Ca1 Fe1 Ge2 Mn1 in I-4m2; DFT (r2SCAN); enthalpy of formation -0.38 eV atom⁻¹
Ba1 F5 Ga1 in P2_12_12_1; hybrid DFT (HSE06); theoretical direct gap Eg^dir 8.61 eV
Ni7P4 in P-6m2; DFT (r2SCAN); ρ 7.12 g/cm³; formation energy ΔEcp relative to the most competing phases 95 meV atom⁻¹; cohesive energy Ec 4.62 eV atom⁻¹; DOS at the Fermi level 0.66 per eV per atom
Ag1 Cu4 Tb1(111) surface in F-43m; the study of adsorption in HSE06+D4 (starting from r²SCAN's structures); ΔE_ads of S (HSE06-D4) -3.15 eV
La9Al5S21 in R3; hybrid DFT (HSE06); bandgap calculated with spin–orbit coupling (SOC) 3.34 eV; ρ 4.18 g/cm³; formation energy ΔEcp relative to the most competing phases -12 meV atom⁻¹
Ca2 Cr1 O6 Ta1 in P2_1/c; hybrid DFT (HSE06); enthalpy of formation -2.98 eV atom⁻¹
Cu2InBS4 in I-4; DFT (r2SCAN); enthalpy of formation -0.52 eV atom⁻¹
Pt6 Sm1 Ti1(111) surface in P4/mmm; DFT (r2SCAN); surface formation energy 1.96 J/m2